DFT results

When a Pbcn HfO2 (010) slab in vacuum (6 cation layers) (1 adsorbed H2O per face per 25 Å² surface unit cell, indices based on a 4.9 × 5.7 × 5.2 Å unit cell) is calculated with r2SCAN+rVV10 (remark: not checked against measurements; it may have no barrier to the lower form; only metastable), the energy above the monoclinic bulk (space group P21/c), with H2O referenced to the free molecule at 0 K is 324.4 meV per cation and the excess energy over the most stable geometry identified for the same slab is 87 meV per cation.
We ran DD-PBE0 on HSE06 geometries on Ru on In's site in bixbyite In2O3 (Ia-3) (charge +1, spin 1, on the In site with 6 O at a mean 2.18 Å, about Ci symmetry, nucleus: Ru with 6 O at 1.97 to 2.05 Å, part of the defect and with the most spin) (remark: not checked against measurements) and found that its e²Qq/h for ¹⁰¹Ru is 155 MHz.
When the band of the O-H stretch of OH bonded to two Al (the higher in wavenumber of 2 such; 3 modes per cell) at the reacting site before the step O-H* + SiPh(OMe)3 → O-SiPh(OMe)2* + MeOH on hydroxylated (0001) surface of α-Al2O3 at a bridging OH coverage of 15.3 nm⁻² (1.4 nm² surface cell) is calculated with rev-vdW-DF2 (remark: not checked against measurements), the absolute IR intensity A per cell (E-field perpendicular to the surface) is 30 km/mol.
We ran HISS on a Si dangling bond (backed by one Ge, one O and one Si) with Sb in place of the Si near the interface of HfO2/SiO2 on Si0.5Ge0.5(001) strained to Si (depth 0.6 Å in Si0.5Ge0.5 from interface 1, upper Si0.5Ge0.5(001)/SiO2 interface) (remark: one site in one model; shallow levels aren't counted) and found that its charge state with the lowest formation energy at every Fermi level in the Si0.5Ge0.5 gap is 0.00 e.